rev-vdW-DF2//r2SCAN+rVV10 run on amorphous HfO2 with 6.7 OH per nm², tetrakis(dimethylamido)hafnium adsorbed on a full inhibitor layer of 1-hexyne (bound by BuCCH + OH* → C6H9* + H2O; 5.0 per nm²), less one molecule per cell,, 1.19 nm² cell (remark: not checked against measurements; one patch of a glass that a learned potential made) finished: E_ads of the molecule (negative = bound) = -0.69 eV
rev-vdW-DF2//r2SCAN+rVV10 run on clean (100)-oriented TiN surface, MoO2Cl2 adsorbed on a full inhibitor layer of 1,2-ethanedithiol (bound by ethanedithiol → C2H5S2* + ½ H2; 3.4 per nm²), less one molecule per cell,, 1.78 nm² periodic slab model (remark: not checked against measurements; the reference layer relaxed to a lower form) finished: E_ads of the molecule (negative = bound) = -2.56 eV
rev-vdW-DF2//r2SCAN+rVV10 run on α-cristobalite SiO2(101) with 4.9 NH2 per nm², methoxo(methyl)bis(methylcyclopentadienyl)hafnium adsorbed, 1.63 nm² cell (remark: not checked against measurements; the slab has a lower form; the surface is metastable, as it has a lower form) finished: E_ads of the molecule (negative = bound) = -0.82 eV
rev-vdW-DF2//r2SCAN+rVV10 run on pristine Ru(0001), tricarbonyl(trimethylenemethane)ruthenium adsorbed on a full inhibitor layer of FC6H4NH2 (bound by FC6H4NH2 → C6H5NF* + ½ H2; 2.5 per nm²), less one molecule per cell,, 1.57 nm² periodic slab model (remark: not checked against measurements; it binds more strongly between the inhibitors) finished: E_ads of the molecule (negative = bound) = -0.21 eV